Computed values

r2SCAN run on InGaZnO4 in the amorphous phase, O atom (bonded to 2 In, 1 Ga and 1 Zn at 1.89 to 2.27 Å), melt-quench model no. 7, without defects (remark: such values missed their lab check; a learned potential made the glass) finished: C_Q(¹⁷O) = -1.64 MHz, EFG tensor asymmetry = 0.49